{"formula": "Ba2YO3F", "sg": "P4/nmm", "case": "(100) surface, 10.8 Å film", "xc": "HSE06 hybrid DFT", "electron affinity [eV]": 0.84}